{"formula": "Zr5Sn3", "sg": "P6_3/mcm", "xc": "r²SCAN", "average energy of a set of vacancies [eV]": 2.28}